Simulation summary

[r2SCAN ΔSCF] diamond cubic Si, substitutional Zn impurity complexed with a substitutional S impurity (Zn_{Si}–S_{Si}), charge 0, atom: Si with 1 S at 2.34 Å and 3 Si at 2.35 to 2.37 Å, 2.3 Å from the defect (remark: such values missed their lab check; one k-point can split like atoms by about 0.3 eV; the frozen core may make Si's shifts 10 to 20% too large): Si 2p BE shift vs. pristine crystal = 1.02 eV, initial-state component of the silicon 2p XPS chemical shift, referenced to the defect-free host = 1.05 eV, ΔE_B(Si 2p) due to final-state effects (vs. the pristine host) = -0.03 eV
[DFT-PBEsol] Ru in P6₃/mmc, hexagonal, ⟨a⟩ edge dislocation on the basal plane, dislocation with 1/3⟨11-20⟩ Burgers vector on the (0001) slip plane, line parallel to ⟨1-100⟩, periodic dipoles with 23 Å between cores (remark: not checked against measurements): dislocation line energy (core + elastic) = 2.153 eV/Å, elastic energy prefactor Kb²/(4π) of the dislocation line = 1.017 eV/Å, ΔV/L of the dislocation = 3.0 Å³/Å